- ZnIrScY (110) surface (space group F4̄3m), 4.7 Å film: r2SCAN surface energy 1.11 J/m2
- Al₃Ga₂ (101̄1) surface (space group R3̄m), 7.5 Å film: HSE06 calculated band gap 0.00 eV
- In₄AgPd₃Ba₂ (space group C222), neutral vacant Ba site (Va_Ba), 30-atom cell: r2SCAN density of states within about 0.4 eV of the Fermi level 0.527 states/eV per atom
- InAu₃Mg₄ (space group R3̄m), Mg-site Mn (Mn_Mg) (next to 5 Au, 3 In and 6 Mg), 25% Mn: r2SCAN lattice constant a 4.662 Å, lattice constant c 23.03 Å, mean distance from the doped site to its 14 nearest neighbours 3.063 Å, change in volume per atom -2.537 %
- GaMg₂Ca₃ (space group Cmmm): PBEsol density of states within about 0.4 eV of the Fermi level 0.675 states/eV per atom, shear modulus (Hill average) 15.45 GPa, Young's modulus (Hill average) 39.59 GPa, Poisson's ratio (Hill average) 0.281, longitudinal speed of sound in a polycrystal 4.609 km/s, transverse speed of sound in a polycrystal 2.542 km/s
- Ba2Au3Sn4Ge (space group P-4m2), neutral Sn vacancy (site 2 of 3), 30-atom cell: r2SCAN+D3(BJ)+SOC density of states within about 0.4 eV of the Fermi level 0.374 states/eV per atom
- Ca2Ta2O7 (space group Fd-3m), Si substituting for O (next to 4 Ca), 1 in 28: r2SCAN+rVV10 (remark: doubtful: it includes the strain energy of another functional's geometry) substitution energy 10.73 eV
- MoHfGe (space group Pnma): WC density of states within about 0.4 eV of the Fermi level 0.464 states/eV per atom